HgZn4STe4 (R3m, #160), +0.5% strain applied along the [1-100] axis by r2SCAN -> wavenumber of the lowest-lying optical phonon at the Brillouin zone centre (negative if imaginary) 19.06 1/cm
CaCdSi2N4 (I-4, #82), at the lattice parameters of CaZnSi2N4 by PBEsol -> wavenumber of the lowest-lying optical phonon at the Brillouin zone centre (negative if imaginary) 155.1 1/cm, direction-averaged optical dielectric constant 5.406, directionally averaged long-wavelength refractive index 2.325
Ag2CdSiSe4 (I-42m, #121) by PET-OMAD-S (machine-learned potential) -> wavenumber of the lowest-lying optical phonon at the Brillouin zone centre (negative if imaginary) 33.47 1/cm
MgCu5 (P-62m, #189) by SevenNet-l3i5 (machine-learned potential) -> wavenumber of the lowest-lying optical phonon at the Brillouin zone centre (negative if imaginary) 103.3 1/cm
rock salt ScS (Fm-3m, #225), -0.75% strain applied along the [001] axis by rev-vdW-DF2 -> wavenumber of the lowest-lying optical phonon at the Brillouin zone centre (negative if imaginary) 317.2 1/cm
orthorhombic BaSi2, -2% strain applied along the [010] axis by PBEsol -> wavenumber of the lowest-lying optical phonon at the Brillouin zone centre (negative if imaginary) 54.66 1/cm
beta-Sn, uniaxially strained by +1.5% along [100], zero transverse strain by HSE06 -> wavenumber of the lowest-lying optical phonon at the Brillouin zone centre (negative if imaginary) 45.28 1/cm
CaPdO3 (P6322, #182) by r2SCAN -> wavenumber of the lowest-lying optical phonon at the Brillouin zone centre (negative if imaginary) 105.4 1/cm, mean phonon thermal conductivity κ_ph at a temperature of 300 K 24.02 W/mK, lattice thermal conductivity perpendicular to the c axis at room temperature 6.862 W/mK, κ_L,c(300 K) 58.35 W/mK, average κ_L at room temperature (isotopically pure) 24.71 W/mK
1T-HfS2 (P-3m1, #164), under 8 GPa by r2SCAN+D3(BJ) -> wavenumber of the lowest-lying optical phonon at the Brillouin zone centre (negative if imaginary) 180.6 1/cm
Ge4SSe2Te (P4/mmm) by PET-OMat-S (machine-learned potential) -> wavenumber of the lowest-lying optical phonon at the Brillouin zone centre (negative if imaginary) -136.2 1/cm
YTi2N3 (I4/mmm, #139), under 3 GPa by r2SCAN -> wavenumber of the lowest-lying optical phonon at the Brillouin zone centre (negative if imaginary) 194.2 1/cm
Cs2GeCl5I (I4mm), +1.5% biaxial strain in the (110) plane by r2SCAN+D3(BJ) -> wavenumber of the lowest-lying optical phonon at the Brillouin zone centre (negative if imaginary) 37.44 1/cm, direction-averaged optical dielectric constant 3.120, directionally averaged long-wavelength refractive index 1.766
HfPtSi (F-43m, #216) by PBEsol -> wavenumber of the lowest-lying optical phonon at the Brillouin zone centre (negative if imaginary) 183.9 1/cm, direction-averaged optical dielectric constant 15.31, directionally averaged long-wavelength refractive index 3.913, birefringence n_∥ − n_⊥ relative to the optic axis 0.000
ScCd3AlO6 (R3m, #160) by HSE06 -> wavenumber of the lowest-lying optical phonon at the Brillouin zone centre (negative if imaginary) 31.82 1/cm
Cu2CrS4 (P-42m, #111) by r2SCAN+rVV10 -> wavenumber of the lowest-lying optical phonon at the Brillouin zone centre (negative if imaginary) 96.82 1/cm
RbBiIn2Cl6 (R3) by SevenNet-l3i5 (machine-learned potential) -> wavenumber of the lowest-lying optical phonon at the Brillouin zone centre (negative if imaginary) 36.66 1/cm
V5Al (Cmmm, #65), under 15 GPa by PBEsol -> wavenumber of the lowest-lying optical phonon at the Brillouin zone centre (negative if imaginary) 159.1 1/cm
VNi5 (P-62m) by PBEsol -> wavenumber of the lowest-lying optical phonon at the Brillouin zone centre (negative if imaginary) 162.5 1/cm
Ca2ZnGa (Fm-3m), on the lattice of Ca2AuGa by r2SCAN -> wavenumber of the lowest-lying optical phonon at the Brillouin zone centre (negative if imaginary) 75.78 1/cm
TiGaB (P-6m2, #187), biaxial ε_∥ = -0.5%, (0001) plane by MACE-MPA-0 (machine-learned potential) -> wavenumber of the lowest-lying optical phonon at the Brillouin zone centre (negative if imaginary) 132.7 1/cm
K2HfWO6 (Fm-3m) by r2SCAN -> wavenumber of the lowest-lying optical phonon at the Brillouin zone centre (negative if imaginary) 116.8 1/cm, direction-averaged optical dielectric constant 4.810, directionally averaged long-wavelength refractive index 2.193, birefringence n_∥ − n_⊥ relative to the optic axis 0.000
tetradymite-type Sb2SeTe2, sheared by +2.25% between the [1-100] and [0001] axes by LDA -> wavenumber of the lowest-lying optical phonon at the Brillouin zone centre (negative if imaginary) 48.37 1/cm
LaAg2Al2 (I4/mmm, #139), biaxial ε_∥ = -0.75%, (110) plane by PET-MAD-S 1.6 (machine-learned potential) (remark: doubtful: it relaxed to a cell whose proportions differ from the given one's by over 8%) -> wavenumber of the lowest-lying optical phonon at the Brillouin zone centre (negative if imaginary) 80.69 1/cm
wurtzite ZnTe (P63mc) by r2SCAN -> wavenumber of the lowest-lying optical phonon at the Brillouin zone centre (negative if imaginary) 42.69 1/cm, direction-averaged optical dielectric constant 7.648, directionally averaged long-wavelength refractive index 2.765; vs observed: ZnTe (cubic, F-43m): electronic permittivity = 7.3 (300 K), refractive index = 2.684 (at 10000 nm)